Computed values

The etch step (*O)3Si(OH) + HF(g) + NH3(g) → (*O)2SiF(OH) + *OH + NH3(g) (HF breaking the Si-O back bond, with NH3 as the proton's relay) on amorphous SiO2 with 2.1 OSiMe3 and 2.1 OH per nm² (at the Si that starts bonded to O at 1.60, O at 1.61, O at 1.62 and O at 1.65 Å, whose 1.61 Å bond breaks, 1.45 nm² cell) was studied in r2SCAN+rVV10 (remark: a proton is already shared or passed in the adsorbed state; one patch of a glass that a learned potential made; one site of one small amorphous model), where its ZPE(TS) − ZPE(adsorbed reactant) equals -0.02 eV and its zero-point energy correction to the co-adsorption energy of the two reactant molecules equals 0.20 eV.
Within r2SCAN+rVV10, the ligand transfer O* + MoF6 → O-MoF5* + F*, which hands F to a top Mg atom (originally bonded to 5 O) on (100)-oriented MgO with a clean surface (simulation cell with a 1.41 nm² cross-section parallel to the surface) is found to have a zero-point vibrational energy correction to the barrier from the adsorbed state of -0.06 eV, a zero-point energy correction to the transition-state energy, relative to the separated reactants of 0.00 eV and a zero-point vibrational energy correction to the adsorption energy before reaction of 0.06 eV.
Within r2SCAN+rVV10, the etch step (*N)SiF3 + Cl(g) → *N• + SiClF3(g) (Cl• breaking the last Si-N back bond, from the Si side; once the site has reacted with 2 HF) on β-Si$_3$N$_4$(0001) slab whose surface carries 6.0 F atoms and 6.0 NH species per nm² (simulation cell with a 1.50 nm² cross-section parallel to the surface) is found to have a zero-point vibrational energy correction to the barrier from the adsorbed state of -0.04 eV.
The etch step (*Ge)3GeCl + HCl(g) → (*Ge)2GeCl2 + *GeH (HCl breaking the Ge-Ge back bond) on Ge(111), with one H on each top Ge atom (1.25 nm² cell) was studied in r2SCAN+rVV10, where its ZPE(TS) − ZPE(adsorbed reactant) equals -0.07 eV, its ZPE correction to the transition-state energy relative to the separated reactants equals -0.03 eV, its ΔZPE_ads (before reaction) equals 0.03 eV and its ZPE correction to the reaction energy (separated reactants → product) equals 0.05 eV.
The ligand transfer F* + GeCl4 → Cl* + GeFCl3, which hands Cl to a top Mg atom (originally bonded to 5 F) on MgF2(110) (1.58 nm² cell) was studied in r2SCAN+rVV10 (remark: the saddle covers only part of the step), where its zero-point vibrational energy correction to the barrier from the adsorbed state equals -0.01 eV and its zero-point energy correction to the transition-state energy, relative to the separated reactants equals -0.01 eV.
Within r2SCAN+rVV10, the etch step H(g) → H (on its neighbour C), with the surface's C-C parted (the first reaction of H• near the C-C back bond of (*C)2(*CH)CH) on diamond(100)-2×1 with two H per surface dimer, one on each atom (simulation cell with a 1.01 nm² cross-section parallel to the surface) is found to have a zero-point vibrational energy correction to the barrier from the adsorbed state of 0.09 eV, a zero-point energy correction to the transition-state energy, relative to the separated reactants of 0.12 eV, a zero-point vibrational energy correction to the adsorption energy before reaction of 0.03 eV and a zero-point energy correction to the reaction energy, from separated reactants to product of 0.31 eV.
The etch step H2O2(g) → H2O (near the surface, with no covalent bond to it) + O (on the site's own Si and its neighbour H), with the surface's Si-H (the named bond) parted (the first reaction of H2O2 near the Si-H end group's bond of (*Si)(*SiH)2SiH) on hydrogen-terminated silicon (110) with one Si-H bond per top-layer atom (computational cell spanning 1.25 nm² in the surface plane) was studied in r2SCAN+rVV10, where its ZPE(TS) − ZPE(adsorbed reactant) equals -0.10 eV, its ZPE correction to the transition-state energy relative to the separated reactants equals -0.09 eV, its ΔZPE_ads (before reaction) equals 0.01 eV and its ZPE correction to the reaction energy (separated reactants → product) equals 0.09 eV.
The reaction MeOH → OMe* + H* (dissociative adsorption) on bare monoclinic WO3(001) (1.08 nm² cell) was studied in r2SCAN+rVV10 (remark: the saddle may be that of another motion), where its zero-point correction to E$_a$ from the adsorbed state equals -0.07 eV and its zero-point energy correction to the transition-state energy relative to the separated reactants equals 0.03 eV.
The etch step (*C)SiH3 + *Si-H → *C-*Si + SiH4(g), where the two that stay were already bonded before the step (SiH4 leaving, with a neighbour's H; once the site has reacted with 2 H2) on H-terminated 4H-SiC(0001) (one H per surface Si atom) (computational cell spanning 0.98 nm² in the surface plane) was studied in r2SCAN+rVV10 (remark: on the hexagonally stacked one of this polytype's two terraces), where its ZPE correction to the activation barrier equals -0.07 eV.
The reaction GeH4(g) + H* → GeH3* + H2(g) (exchange with a surface group; the molecule's H atom bonds to the surface group's H atom, and the rest of the molecule stays on the surface) at a surface N adatom on 2×2-reconstructed AlN(0001) surface with N adatoms and H coverage (cell cross-section 1.00 nm² parallel to the surface) was studied in r2SCAN+rVV10, where its zero-point correction to E$_a$ from the adsorbed state equals -0.08 eV, its zero-point energy correction to the transition-state energy relative to the separated reactants equals -0.06 eV and its ΔE$_{ZPE}$ of adsorption, prior to reaction equals 0.03 eV.
The etch step *Hf + *OH + HCl(g) + H2O(g) → *Hf-Cl + H2O(g) + H2O(g) (HCl turning OH into H2O, with H2O as the proton's relay) on monoclinic HfO$_2$(001) after amination, with 3.8 bridging NH$_2$ and 3.8 bridging OH per nm² (simulation cell with a 1.06 nm² cross-section parallel to the surface) was studied in r2SCAN+rVV10 (remark: the path doesn't form the gaseous product; the surface is metastable, as it has a lower form), where its zero-point vibrational energy correction to the barrier from the adsorbed state equals -0.03 eV and its zero-point energy correction to the transition-state energy, relative to the separated reactants equals 0.12 eV.
The ligand transfer F* + BCl3 → Cl* + BFCl2, which hands Cl to a top Sn atom (originally bonded to 6 F; already with 2 Cl in place of as many F) on SnF4(001) (1.65 nm² cell) was studied in r2SCAN+rVV10, where its zero-point vibrational energy correction to the barrier from the adsorbed state equals 0.01 eV, its zero-point energy correction to the transition-state energy, relative to the separated reactants equals 0.03 eV and its zero-point vibrational energy correction to the adsorption energy before reaction equals 0.01 eV.
Within r2SCAN+rVV10, the reaction O-H* + TiCl4 → O-TiCl3* + HCl (first ligand exchange) on chlorinated α-Al$_2$O$_3$(0001) bearing 5.1 nm⁻² terminal Cl and 5.1 nm⁻² bridging OH (calculated in a cell of 1.37 square nanometers) is found to have a ΔE$_{ZPE}$ for the forward barrier from the adsorbed state of -0.15 eV, a zero-point energy correction to the transition-state energy relative to the separated reactants of -0.14 eV, a ΔE$_{ZPE}$ for reactant adsorption before reaction of 0.01 eV and a reaction zero-point energy change ΔZPE (infinitely separated reactants to infinitely separated products) of -0.15 eV.
Within r2SCAN+rVV10, the reaction N2H4(g) + Cl* → N2H3* + HCl(g) (exchange with a surface group; the molecule's H atom bonds to the surface group's Cl atom, and the rest of the molecule stays on the surface) at a surface Ga atom on otherwise adsorbate-free GaN(10$\bar{1}$0) surface (adjacent N-H group, surface supercell of 1.32 nm²) (remark: the saddle covers only part of the step; the saddle may be that of another motion) is found to have a zero-point correction to E$_a$ from the adsorbed state of -0.04 eV and a zero-point energy correction to the transition-state energy relative to the separated reactants of 0.04 eV.
Within r2SCAN+rVV10, the reaction NH3(g) → NH2* + H* (dissociative adsorption; NH2 goes to the In atom and H to the N atom) at two top atoms that face each other across a trough (bare In and bare N) on clean InN(10-10) (1.61 nm² cell) is found to have a zero-point correction to E$_a$ from the adsorbed state of -0.14 eV, a zero-point energy correction to the transition-state energy relative to the separated reactants of -0.04 eV, a ΔE$_{ZPE}$ of adsorption, prior to reaction of 0.10 eV and a zero-point energy correction to the reaction energy from the separated reactants to the product of 0.05 eV.
Within r2SCAN+rVV10, the etch step (*AsH)(*F)GaF2 → the surface without it + GaF3(g) (GaF3 leaving; once the site has reacted with 3 HF) on (110) face of GaAs with no preadsorbed species (computational cell spanning 1.35 nm² in the surface plane) (remark: it's only for a move to another site; the saddle may be that of another motion) is found to have a ZPE correction to the activation barrier of -0.03 eV.